| Crystal | Space group | Method | Remark | Energy of mixing from BaO and CaO in the Fm-3m structure [meV/atom] |
|---|---|---|---|---|
| Ba3CaO4 | Pm-3m | r2SCAN+rVV10 | doubtful: it includes the strain energy of another functional's geometry | 130.6 |
| BaCa3O4 | No. 221 | DFT (r2SCAN) | doubtful: the cell and its end members may not have kept one structure | 187.2 |